Within r²SCAN, K2NbF7 (potassium heptafluoroniobate) [P21/c] is found to have an elastic modulus c11 of 38.6 GPa, an elastic modulus c12 of 21.1 GPa, an elastic modulus c13 of 20.9 GPa, an elastic modulus c22 of 48.1 GPa, an elastic modulus c23 of 18.2 GPa and an elastic modulus c33 of 41.8 GPa.
Within r²SCAN, ScZr2Si2 [P4/mbm] is found to have a Sc-site V_zz of 1.23 ×10²¹ V/m², an EFG asymmetry (Sc) of 0.00, a magnitude of C_Q(Sc) of 6.53 MHz, a highest nuclear quadrupole resonance frequency of scandium of 1.40 MHz, a Zr-site V_zz of 4.23 ×10²¹ V/m² and an EFG asymmetry (Zr) of 0.19.
Within r²SCAN, Gd2Ni12As7 [P-6] is found to have a Bader volume averaged over Gd sites of 16.1 Å^3, a Bader volume averaged over Ni sites of 11.6 Å^3 and a Bader volume averaged over As sites of 16.5 Å^3.
HfTa4B6 [Cmmm] was studied in r²SCAN, where its L* (CIELAB colour) equals 77, its CIE 1976 a* coordinate equals 1, its b* (CIELAB color) equals 6 and its C*_ab equals 6.
MnSe2O5 [C2/c] was studied in r2SCAN+U, where its elastic modulus c11 equals 113 GPa, its elastic modulus c12 equals 48.8 GPa, its elastic modulus c13 equals 14.6 GPa, its elastic modulus c22 equals 123 GPa, its elastic modulus c23 equals 23.4 GPa and its elastic modulus c33 equals 46.2 GPa.
C22H17N [C2] was studied in HSE06, where its computed smallest direct band-gap energy E_g,dir equals 3.61 eV and its computed energy gap including spin-orbit interaction equals 3.60 eV.
Within r²SCAN, PbSiF6 [R-3m] is found to have a bulk modulus B_0 of 74 GPa.
Bi2MoSbO8 [Cmmm] was studied in r2SCAN+U, where its heat of formation equals -1.56 eV/atom.